DFT results

compound & symmetry & system & method & remark & result \\
\hline
Ba2Cu2CoO2S2 & I4/mmm & neutral He_{i}, 36-atom supercell & PBEsol & - & density of states N(E) averaged over approximately E_F ± 0.4 eV 0.382 states/eV per atom; maximum local spin moment 2.122 μB \\
Ba5P4 & Cmce & (001) surface, 16.7 Å film & HSE06 & - & mean nearest-neighbour distance 2.982 Å; slab thickness d between the centres of the outermost atoms 14.99 Å; minimum distance between any two atoms 2.251 Å \\
HgZn3S3Se & R3m & (11-20) surface, 9.8 Å film & r2SCAN & - & EA 4.1 eV \\
InAl2C & C2/m & - & vdW-DF2 & - & density of states N(E) averaged over approximately E_F ± 0.4 eV 0.137 states/eV per atom \\
Ba5SrTa2N6 & Amm2 & - & SG4 & doubtful: it includes the strain energy of another functional's geometry & heat of formation -0.8 eV atom⁻¹ \\
ordered In0.75Al0.25N & Pmm2 & neutral V_{N} (next to 4 In), 32-atom cell, chemical potentials of the pure elements & r2SCAN & - & formation enthalpy 1.8 eV \\
Ba2SnTe3 & P-1 & - & r2SCAN & - & cell length a 6.983 Å; b lattice parameter 8.432 Å; length of lattice vector c 9.698 Å \\
Sb2Se5 & C2/m & - & r2SCAN+D3(BJ) & - & heat of formation -0.1 eV atom⁻¹ \\
CsRbPtC2(11-20) surface & P3m1 & 8.2 Å thick film & r2SCAN & - & E_surf 0.4 J m-2 \\
Au4Si & C2221 & (110) surface, 14.0 Å film & mBEEF & doubtful & density of states N(E) averaged over approximately E_F ± 0.2 eV 0.166 states/eV per atom \\
Ti6Ga2O & Fm-3m & - & MACE-MPA-0 (machine-learned potential) & without LO-TO splitting & highest phonon wavenumber at q = 0 (without LO–TO splitting) 439 1/cm \\
Li2BaCaP2(11-20) surface & P-3m1 & 4.4 Å thick film & r2SCAN & - & ionization energy 3.1 eV \\